r2SCAN predicts that an O atom (bonded to 2 Ga and 1 Zn; 3.44 Å from the defect) at interstitial H (charge -1; as H on metal; nearest metals Ga at 1.5 Å, Zn at 2.6 Å, Ga at 3.0 Å, Ga at 3.0 Å and Ga at 3.1 Å) in a-InGaZnO (In:Ga:Zn = 1:3:2) (remark: such values missed their lab check; a learned potential made the glass; usually not the lowest form at this charge) has a ¹⁷O C_Q of 4.92 MHz and a quadrupolar asymmetry of 0.48. dielectric-dependent range-separated hybrid r2SCAN gives Re_Mo defect in a free-standing MoSi2N4 monolayer (remark: a shallow level, mostly set by the cell's size; depends on the cell's size; such values missed their lab check) a transition level ε(+/0) measured from the VBM of 2.03 eV, a transition level ε(+/0) measured down from the CBM of 0.82 eV and a Fermi-level position of the +1/0 charge-state transition, with the vacuum level as zero of -4.00 eV. scalar-relativistic r2SCAN predicts that a pair of neutral Co and In atoms in vacuum (lowest electronic state found) has an E_HOMO at R = 0.3 Å of -6.36 eV, an E_HOMO at R = 0.35 Å of -3.20 eV, an E_HOMO at R = 0.4 Å of -6.15 eV, an E_HOMO at R = 0.45 Å of -6.06 eV, an E_HOMO at R = 0.5 Å of -5.21 eV and an E_HOMO at R = 0.6 Å of -4.89 eV. PBE0-D3(BJ) gives the gas-phase reaction Al(OEt)3 → AlH(OEt)2 + MeCHO a modulus of the imaginary harmonic frequency of the transition structure of 300 cm⁻¹, a dTS(C-H), breaking bond of 2.045 Å, a dTS(Al-O), breaking bond of 1.934 Å and a transition-state Al-H bond length (bond being formed) of 1.648 Å. ωB97X-D3(BJ) predicts that gaseous Ca(allyl)2⁻ (doublet, anion of: bis(allyl)calcium) has a net Hirshfeld charge on the Ca atom of 0.01 e, a Hirshfeld charge on each allyl ligand of -0.51 e, a Hirshfeld spin population ρ_spin(Ca) of 0.87 and a Hirshfeld spin population on each allyl ligand of 0.07. transition-state theory on rev-vdW-DF2//r2SCAN+rVV10 predicts that the reaction C2H3O2* + H* → CH4 + CO2* at a full inhibitor layer of acetic acid (bound by AcOH + NH2* → C2H3O2* + NH3; 4.3 per nm²) on amorphous Si3N4 surface with 4.3 NH2 nm⁻² and 4.3 NH nm⁻² (1.16 nm² cell) (remark: r2SCAN+rVV10 missed its lab check on layers' densities and losses; its edge-sharing tetrahedra may be unusually reactive; one patch of a glass that a learned potential made; the slab has a lower form; with estimated vibrations) has a log10 of the forward rate coefficient in s⁻¹ at 250 °C of -20.2. PBEsol ΔSCF on r2SCAN geometries predicts that Mg on C's site next to O on C's site in C [Fd-3m] (charge -2, atom: O with 2 C at 1.38 Å and 1 Mg at 1.72 Å, part of the defect) (remark: such values missed their lab check) has an O 1s XPS chemical shift vs. interstitial O (q = 0) of -0.96 eV. binary-encounter-Bethe (BEB) theory on Hartree-Fock orbitals with an ωB97M-V threshold gives gaseous ZnHF (name: fluorohydridozinc) (remark: not checked against measurements) an electron-impact total ionization cross section (TICS) at 15 eV of 0.201 Å², an electron-impact total ionization cross section (TICS) at 20 eV of 0.940 Å², an electron-impact total ionization cross section (TICS) at 30 eV of 2.16 Å², an electron-impact total ionization cross section (TICS) at 50 eV of 3.38 Å², an electron-impact total ionization cross section (TICS) at 70 eV of 3.85 Å² and an electron-impact total ionization cross section (TICS) at 100 eV of 4.04 Å². rev-vdW-DF2 gives Co(0001) slab with a CHC adsorbate layer (0.85 nm² cell) (remark: not checked against measurements; the surface itself rearranges) an integral formation energy per adsorbate at 9.4 nm⁻², CH4(g)/H2(g) references of 3.28 eV. HSE06 on r2SCAN geometries gives an O atom (bonded to 1 In, 1 Ga and 2 Zn; 3.42 Å from the defect) at interstitial H (charge -1; as a hydroxyl; nearest metals Zn at 2.5 Å, In at 2.6 Å, In at 2.6 Å, Zn at 2.9 Å and Ga at 3.0 Å) in a-InGaZnO (In:Ga:Zn = 2:2:1) (remark: such values missed their lab check; a learned potential made the glass; metals trap two of the electrons, and in HSE06 such forms are almost never as stable as charge +1; includes a lasting rearrangement of the glass) a ¹⁷O C_Q of 1.98 MHz. HSE06 on r2SCAN+rVV10 geometries predicts that Hf0.5Zr0.5O2 with the monoclinic P21/c structure and 37.5% cationic substitution by Sn (stress-free, one quasi-random Sn12Hf10Zr10O64 cell) (remark: not checked against measurements; the monoclinic phase is strongly distorted) has a calculated VBM–CBM gap (counting any defect levels) of 4.89 eV. HSE06 on r2SCAN geometries predicts that an O atom (bonded to 4 In; 2.98 Å from the defect) at an O vacancy (charge 0; the missing O was bonded to 3 In; nearest metals In at 1.9 Å, In at 1.9 Å, In at 2.0 Å, Ga at 3.5 Å and In at 3.8 Å) in amorphous In-Ga-Zn oxide (In:Ga:Zn = 3:1:1) (remark: such values missed their lab check; a learned potential made the glass) has a ¹⁷O C_Q of 0.99 MHz. r2SCAN molecular dynamics predicts that one impact of a neutral 12 eV He atom on bare silicon (100) with p(2×2) dimer buckling (incident along the normal, on a line that passes 1.79 Å from Si at the top and 0.84 Å from Si 1.4 Å below the top, slab at 0 K, at the moment of the greatest force on the projectile) (remark: one trajectory, not a mean) has a force acting on the projectile of 10.0 eV/Å, a projectile–Si nearest-neighbor distance of 1.32 Å, a projectile depth below the topmost host atom (negative if above) of 1.15 Å and a projectile kinetic energy of 4.42 eV. r2SCAN+rVV10 gives wurtzite GaN with Zn on 8.33% of the cation sites and Zr on 8.33% of the cation sites ((0001) film at 0% biaxial strain, one quasi-random Ga40Zn4Zr4N48 cell) (remark: not checked against measurements) a thickness-mode electromechanical coupling coefficient kt² of 3.6 %. rev-vdW-DF2 predicts that the reaction Hhfac* → hfac* + H* on Ru(0001) (Hhfac: hexafluoroacetylacetone (enol), hfac: hexafluoroacetylacetonate) has a dTS(O-H), breaking bond of 1.34 Å, a magnitude of the imaginary frequency at the transition state in the rigid-slab approximation of 1292 cm⁻¹, a Bader charge on the adsorbate in the transition state (net) of -1.23 e and a ZPVE correction to the forward barrier height of -0.19 eV. HSE06 on r2SCAN geometries predicts that a Zn atom (with a share of the trapped electrons; neighbours O at 2.01, 2.01 and 2.01 Å; nearest metal In at 2.57 Å; 4.3 Å from the defect) at interstitial H (charge -1; as a hydroxyl; nearest metals Ga at 2.4 Å, In at 2.4 Å, Zn at 2.4 Å, In at 2.7 Å and Ga at 3.4 Å) in amorphous InGaZnO4 (cooled at 3 K/ps) (remark: such values missed their lab check; a learned potential made the glass; metals trap two of the electrons, and in HSE06 such forms are almost never as stable as charge +1; includes a lasting rearrangement of the glass) has a ⁶⁷Zn quadrupolar coupling constant C_Q of 8.5 MHz and a quadrupolar asymmetry of 0.16. r2SCAN ΔSCF on r2SCAN+rVV10 geometries predicts that an N atom (bonded to 2 C and Hf; accepting an H bond from O) of intact adsorbed Hf(NEtMe)4 on dried amorphous SiO2, with strained, exposed Si and 1.4 free OH per nm² (coverage 0.69 per nm²) (remark: not checked against measurements; one small patch, and a learned potential made the glass; the surface is metastable, as it has a lower form; at best metastable, as a reacted form is lower) has an EB(N 1s) − EB(N 1s of N bonded to 2 C and one Hf in gaseous TEMAH) of 0.72 eV, a nitrogen 1s chemical shift (initial-state part only) vs. N bonded to 2 C and Hf in gas-phase tetrakis(ethylmethylamino)hafnium of 1.48 eV and a contribution of final-state effects to the N 1s XPS shift relative to nitrogen bonded to 2 C and Hf in gaseous tetrakis(ethylmethylamido)hafnium of -0.76 eV. HSE06 predicts that interstitial Ni in wurtzite ZnO [P63mc] (remark: a lower state may be missing; less sure for a partly filled d or f shell; the host's gap may be too narrow; this method missed its lab check) has a transition level ε(2+/+) measured from the VBM of 2.30 eV and a transition level ε(2+/+) measured down from the CBM of 0.24 eV. r2SCAN predicts that a H–C defect pair (H_i–C_B) in h-boron nitride (at the measured lattice, charge 0, C3v symmetry, local vibrational mode: the only one, mainly a stretch of C-H) has a harmonic vibrational wavenumber of 3104 cm⁻¹, a harmonic vibrational frequency of the deuterated defect (H → D) of 2279 cm⁻¹ and a harmonic vibrational wavenumber after ¹²C → ¹³C isotopic substitution of the defect's C of 3096 cm⁻¹. HSE06 gives a vacancy–Sb defect pair (VGe–SbSi) in zinc-blende SiGe (an ordered alloy, net spin 1 μB at charge 0 and 0 μB at charge -1) (remark: the same atoms are lower as another defect; may be a broken-symmetry spin state; it has rearranged away from the named sites) a transition level ε(0/−) measured from the VBM of 0.69 eV and a transition level ε(0/−) measured down from the CBM of 0.40 eV. PBE0-D3(BJ)//ωB97X-D3(BJ) gives the gas-phase dissociative ionization e⁻ + GeCl4(PMe3) → GeCl4 + PMe3⁺ + 2 e⁻ (remark: not checked against measurements) an Eth (thermochemical, 0 K) of 8.10 eV. ωB97M-V/SMD//B3LYP-D4 predicts that the second transition state in the aqueous cleavage of the Si-O bond of Si(OH)2-O in the ring Si(OH)2O(SiH2O) (a cluster model of strained SiO2) by HF (3 further explicit waters, etchant at 1 mol/L, associative path; at this point: Si-O breaks and H transfer) has a WBI(Si–O_leaving) of 0.34, an IAO partial charge of the central Si of 1.93 e and a net atomic charge of the leaving O from IAO population analysis of -0.97 e. ωB97M-V//ωB97X-D3(BJ) predicts that gaseous Sb(NMe2)3 (name: tris(dimethylamido)antimony) (remark: not checked against measurements; the ion is at best metastable) has an adiabatic electron affinity Eea of -0.29 eV and a VDE (anion) of 0.81 eV. LC-ωPBE-D3(BJ)/SMD//B3LYP-D4 with no outer waters gives the aqueous conversion of [Pb(C2H2N3)(H2O)3]⁺ (distorted seesaw, singlet, ligand bound by 1 ring N) to [Pb(C2H2N3)(H2O)4]⁺ (square pyramidal, singlet, ligand bound by 1 ring N) (balanced by liquid water; ligand, in any protonation state: 1,2,4-triazole) (remark: not checked against measurements) a change in standard Gibbs free energy at 25 °C of 7.4 kJ mol⁻¹.